Simulation summary

formula; space group; functional; result
IrO6Sr2Yb; P21/c; DFT-r2SCAN; "mean Bader basin volume (Sr) 16.4 Å³; mean Bader basin volume (Yb) 11.7 Å³; mean Bader basin volume (Ir) 11.0 Å³; mean Bader basin volume (O) 13.2 Å³"
CaCuIn2; Cmcm; DFT-r2SCAN; "mean Bader basin volume (Ca) 14.7 Å³; mean Bader basin volume (Cu) 19.3 Å³; mean Bader basin volume (In) 27.2 Å³"
Sr2Ag3InGa4; P-4m2; DFT-r2SCAN; "interband ε2 (3 eV) 8.9; interband ε2 (5 eV) 4.5"
F4FrHg; C2/c; DFT-r2SCAN; "mean Bader basin volume (Fr) 39.8 Å³; mean Bader basin volume (Hg) 17.0 Å³; mean Bader basin volume (F) 16.5 Å³"
Sc3Zr2NbN6; C2/m; DFT-r2SCAN; resistivity times mean free path along worst axis 14.8 ×10⁻¹⁶ Ω m²
La6SnBi5; C2/m; r2SCAN+rVV10; "band centre from the Fermi level (filled shells, Sn 5p) -0.69 eV; electrons per atom (filled shells, Bi 6s) 1.6; band centre from the Fermi level (filled shells, Bi 6s) -9.97 eV; electrons per atom (filled shells, Bi 6p) 3.7; band centre from the Fermi level (filled shells, Bi 6p) -1.46 eV"
Br7OsTl3; P1; r2SCAN+rVV10; "hole mass (at 21° from the normal to the bc plane) 3.6 m_e; hole mass (at 24° from b) 4.7 m_e; hole mass (at 18° from [1−11]) 10 m_e"
B2Br8KLi; R-3; r2SCAN+rVV10; energy of formation -0.99 eV per atom
Rb4AuH2F; P2/m; r2SCAN+rVV10; computed least direct gap with spin-orbit coupling 2.38 eV
C3Hf2Ta; Pnma; DFT-r2SCAN; "interband ε2 (3 eV) 11; interband ε2 (5 eV) 12"
Al2Ca2Ge3; C2/m; DFT-r2SCAN; "states at the Fermi level per eV per atom of its element (Ca 3d) 0.20; states at the Fermi level per eV per atom of its element (Al 3p) 0.078; states at the Fermi level per eV per atom of its element (Ge 4s) 0.012; states at the Fermi level per eV per atom of its element (Ge 4p) 0.50"
InSSeY; P-6m2; r2SCAN+rVV10; "electrons per atom (filled shells, S 3p) 4.7; band centre from the valence band top (filled shells, S 3p) -3.39 eV"